First-principles data

| formula | symmetry | system | method | remark | result |
|---|---|---|---|---|---|
| 3C-carborundum | No. 216 | Er dopant on a Si site (Er_Si), charge -1, no free-carrier scattering, 1e20 defects/cm³ | PBEsol (partly with r2SCAN force constants) + T-matrix and Boltzmann transport | the same calculation in r2SCAN missed its lab check on dopants that give free carriers; the defect's scattering is probably a little low; from a small supercell, whose images affect the defect strongly | mean phonon-defect scattering rate from the force-constant change alone (2 THz) 0.41 ns⁻¹; mean phonon-defect scattering rate from the force-constant change alone (3 THz) 2.6 ns⁻¹; mean phonon-defect scattering rate from the force-constant change alone (4 THz) 13 ns⁻¹; mean phonon-defect scattering rate from the force-constant change alone (6 THz) 230 ns⁻¹; mean phonon-defect scattering rate from the force-constant change alone (8 THz) 130 ns⁻¹; mean phonon-defect scattering rate from the force-constant change alone (12 THz) 34 ns⁻¹ |
| magnesium monoxide | - | C dopant on an O site (C_O), charge +4, C relaxed off the site, like an interstitial beside a vacancy, no free-carrier scattering, 1e20 defects/cm³ | PBEsol (partly with r2SCAN force constants) + T-matrix and Boltzmann transport | the same calculation in r2SCAN missed its lab check on dopants that give free carriers; the defect's scattering is probably a little low | mean phonon-defect scattering rate from the force-constant change alone (2 THz) 15 ns⁻¹; mean phonon-defect scattering rate from the force-constant change alone (3 THz) 65 ns⁻¹; mean phonon-defect scattering rate from the force-constant change alone (4 THz) 290 ns⁻¹; mean phonon-defect scattering rate from the force-constant change alone (6 THz) 260 ns⁻¹; mean phonon-defect scattering rate from the force-constant change alone (8 THz) 310 ns⁻¹; mean phonon-defect scattering rate from the force-constant change alone (12 THz) 350 ns⁻¹ |
| cubic boron nitride | No. 216 | Be dopant on a B site (Be_B), charge -1, no free-carrier scattering, 1e20 defects/cm³ | HSE06 (partly with r2SCAN force constants) + T-matrix and Boltzmann transport | the same calculation in r2SCAN missed its lab check on dopants that give free carriers; the defect's scattering is probably a little low | mean phonon-defect scattering rate from the force-constant change alone (3 THz) 0.013 ns⁻¹; mean phonon-defect scattering rate from the force-constant change alone (4 THz) 0.042 ns⁻¹; mean phonon-defect scattering rate from the force-constant change alone (6 THz) 0.23 ns⁻¹; mean phonon-defect scattering rate from the force-constant change alone (8 THz) 0.80 ns⁻¹; mean phonon-defect scattering rate from the force-constant change alone (12 THz) 6.6 ns⁻¹; mean phonon-defect scattering rate from the force-constant change alone (16 THz) 37 ns⁻¹ |
| aluminium nitride | - | Br dopant on a N site (Br_N), charge +2, no free-carrier scattering, 1e20 defects/cm³ | HSE06 (partly with r2SCAN force constants) + T-matrix and Boltzmann transport | the same calculation in r2SCAN missed its lab check on dopants that give free carriers; the defect's scattering is probably a little low | mean phonon-defect scattering rate from the force-constant change alone (2 THz) 0.19 ns⁻¹; mean phonon-defect scattering rate from the force-constant change alone (3 THz) 1.3 ns⁻¹; mean phonon-defect scattering rate from the force-constant change alone (4 THz) 5.5 ns⁻¹; mean phonon-defect scattering rate from the force-constant change alone (6 THz) 150 ns⁻¹; mean phonon-defect scattering rate from the force-constant change alone (8 THz) 140 ns⁻¹; mean phonon-defect scattering rate from the force-constant change alone (12 THz) 140 ns⁻¹ |
| cubic carbon | No. 227 | substitutional Pd dopant (Pd_C), charge +1, 1 unpaired electron, no free-carrier scattering, 1e20 defects/cm³ | HSE06 (partly with r2SCAN force constants) + T-matrix and Boltzmann transport | the same calculation in r2SCAN missed its lab check on dopants that give free carriers; leaves out scattering by the defect's spin or reorientation; rough, as its spin state depends on the k-points | mean phonon-defect scattering rate from the force-constant change alone (4 THz) 3.5 ns⁻¹; mean phonon-defect scattering rate from the force-constant change alone (6 THz) 37 ns⁻¹; mean phonon-defect scattering rate from the force-constant change alone (8 THz) 420 ns⁻¹; mean phonon-defect scattering rate from the force-constant change alone (12 THz) 170 ns⁻¹; mean phonon-defect scattering rate from the force-constant change alone (16 THz) 130 ns⁻¹; mean phonon-defect scattering rate from the force-constant change alone (24 THz) 110 ns⁻¹ |
| rhombohedral IGZO | No. 160 | Li dopant on an In site (Li_In), ordered model, charge -2, no free-carrier scattering, 1e20 defects/cm³ | PBEsol (partly with r2SCAN force constants) + T-matrix and Boltzmann transport | the same calculation in r2SCAN missed its lab check on dopants that give free carriers; the defect's scattering is probably a little low; the real, disordered material conducts heat much less well; rough, as an atom is too loosely held to be harmonic | mean phonon-defect scattering rate from the force-constant change alone (0.5 THz) 0.083 ns⁻¹; mean phonon-defect scattering rate from the force-constant change alone (1 THz) 1.4 ns⁻¹; mean phonon-defect scattering rate from the force-constant change alone (1.5 THz) 43 ns⁻¹; mean phonon-defect scattering rate from the force-constant change alone (2 THz) 24 ns⁻¹; mean phonon-defect scattering rate from the force-constant change alone (3 THz) 62 ns⁻¹; mean phonon-defect scattering rate from the force-constant change alone (4 THz) 80 ns⁻¹ |
| α-gallium sesquioxide | No. 167 | Sn dopant on a Ga site (Sn_Ga), charge +1, no free-carrier scattering, 1e20 defects/cm³ | HSE06 (partly with r2SCAN force constants) + T-matrix and Boltzmann transport | the same calculation in r2SCAN missed its lab check on dopants that give free carriers; the defect's scattering is probably a little low | mean phonon-defect scattering rate from the force-constant change alone (1.5 THz) 0.18 ns⁻¹; mean phonon-defect scattering rate from the force-constant change alone (2 THz) 0.69 ns⁻¹; mean phonon-defect scattering rate from the force-constant change alone (3 THz) 5.0 ns⁻¹; mean phonon-defect scattering rate from the force-constant change alone (4 THz) 17 ns⁻¹; mean phonon-defect scattering rate from the force-constant change alone (6 THz) 14 ns⁻¹; mean phonon-defect scattering rate from the force-constant change alone (8 THz) 50 ns⁻¹ |
| bixbyite In2O3 | Ia-3 | Mg on In's site, C2-symmetric In site, charge -1, no free-carrier scattering, 1e20 defects/cm³ | r2SCAN + T-matrix and Boltzmann transport | this method missed its lab check on dopants that give free carriers; the defect's scattering is probably a little low | mean phonon-defect scattering rate from the force-constant change alone (0.5 THz) 0.0034 ns⁻¹; mean phonon-defect scattering rate from the force-constant change alone (1 THz) 0.059 ns⁻¹; mean phonon-defect scattering rate from the force-constant change alone (1.5 THz) 0.35 ns⁻¹; mean phonon-defect scattering rate from the force-constant change alone (2 THz) 1.3 ns⁻¹; mean phonon-defect scattering rate from the force-constant change alone (3 THz) 11 ns⁻¹; mean phonon-defect scattering rate from the force-constant change alone (4 THz) 39 ns⁻¹ |
| zinc monoxide | - | Ti dopant on a Zn site (Ti_Zn), charge +2, no free-carrier scattering, 1e20 defects/cm³ | r2SCAN + T-matrix and Boltzmann transport | this method missed its lab check on dopants that give free carriers; the defect's scattering is probably a little low | mean phonon-defect scattering rate from the force-constant change alone (1.5 THz) 1.4 ns⁻¹; mean phonon-defect scattering rate from the force-constant change alone (2 THz) 4.5 ns⁻¹; mean phonon-defect scattering rate from the force-constant change alone (3 THz) 39 ns⁻¹; mean phonon-defect scattering rate from the force-constant change alone (4 THz) 48 ns⁻¹ |
| elemental silicon | - | Ni interstitial (Ni_i), neutral, 1e20 defects/cm³ | r2SCAN + T-matrix and Boltzmann transport | this method missed its lab check; rough, as an atom is too loosely held to be harmonic | mean phonon-defect scattering rate from the force-constant change alone (1 THz) 0.016 ns⁻¹; mean phonon-defect scattering rate from the force-constant change alone (1.5 THz) 0.090 ns⁻¹; mean phonon-defect scattering rate from the force-constant change alone (2 THz) 0.33 ns⁻¹; mean phonon-defect scattering rate from the force-constant change alone (3 THz) 3.8 ns⁻¹; mean phonon-defect scattering rate from the force-constant change alone (4 THz) 39 ns⁻¹; mean phonon-defect scattering rate from the force-constant change alone (6 THz) 70 ns⁻¹ |
| cubic BAs | F-43m | interstitial Fe, neutral, 2 unpaired electrons, 1e20 defects/cm³ | PBEsol (partly with r2SCAN force constants) + T-matrix and Boltzmann transport | the same calculation in r2SCAN missed its lab check; leaves out scattering by the defect's spin or reorientation; from a small supercell, whose images affect the defect strongly | mean phonon-defect scattering rate from the force-constant change alone (1.5 THz) 0.11 ns⁻¹; mean phonon-defect scattering rate from the force-constant change alone (2 THz) 0.41 ns⁻¹; mean phonon-defect scattering rate from the force-constant change alone (3 THz) 3.8 ns⁻¹; mean phonon-defect scattering rate from the force-constant change alone (4 THz) 38 ns⁻¹; mean phonon-defect scattering rate from the force-constant change alone (6 THz) 60 ns⁻¹; mean phonon-defect scattering rate from the force-constant change alone (8 THz) 59 ns⁻¹ |
| α-Al2O3 | R-3c | Na on Al's site, charge -2, no free-carrier scattering, 1e20 defects/cm³ | HSE06 (partly with r2SCAN force constants) + T-matrix and Boltzmann transport | the same calculation in r2SCAN missed its lab check on dopants that give free carriers; the defect's scattering is probably a little low | mean phonon-defect scattering rate from the force-constant change alone (2 THz) 0.40 ns⁻¹; mean phonon-defect scattering rate from the force-constant change alone (3 THz) 2.1 ns⁻¹; mean phonon-defect scattering rate from the force-constant change alone (4 THz) 7.6 ns⁻¹; mean phonon-defect scattering rate from the force-constant change alone (6 THz) 85 ns⁻¹; mean phonon-defect scattering rate from the force-constant change alone (8 THz) 110 ns⁻¹; mean phonon-defect scattering rate from the force-constant change alone (12 THz) 160 ns⁻¹ |